Calculated properties

## FeCo2Ni2 (1 1 0) (space group I4mm, tetragonal), 5.2 Å film
PBEsol results
electronic DOS in a window of about ±0.2 eV centered on the Fermi energy: 1.351 states/eV per atom
spin polarization near the Fermi level: -69.56 %
maximum site-projected spin moment: 2.957 Bohr magnetons

## Al8C3N4 (space group R-3m), Cu substituting for Al (next to 1 C and 3 N), 1 in 24
PBEsol results
electronic DOS in a window of about ±0.4 eV centered on the Fermi energy: 0.202 states/eV per atom
spin polarization near the Fermi level: -18.44 %
net μ_spin per cell: 1.489 Bohr magnetons
maximum site-projected spin moment: 0.408 Bohr magnetons

## L10 AuCu (space group P4/mmm), Ge substituting for Au, 1 in 16
MACE-MPA-0 (machine-learned potential) results
energy of substitution: 0.3 eV

## YZnGa2 (space group P4/mmm, tetragonal), La atom occupying an Y lattice site, 1 in 8
HSE06 results
electronic DOS in a window of about ±0.4 eV centered on the Fermi energy: 0.301 states/eV per atom

## BaSr2AlO (space group Pmmm)
HISS results
electronic DOS in a window of about ±0.4 eV centered on the Fermi energy: 0.588 states/eV per atom

## GaAl2P2Sb (space group Cm, monoclinic)
MACE-MPA-0 (machine-learned potential) results
cell volume per atom: 23 Å³/atom

## V7Pt (space group Im-3m, cubic), Pd atom occupying a Pt lattice site, 1 in 4
HSE06 results
electronic DOS in a window of about ±0.4 eV centered on the Fermi energy: 0.793 states/eV per atom

## MgAg5Ga6 (space group C2/m, monoclinic), neutral Mg-on-Ag antisite defect (next to 6 Ag and 6 Ga), 36-atom cell
PBEsol results
electronic DOS in a window of about ±0.4 eV centered on the Fermi energy: 0.335 states/eV per atom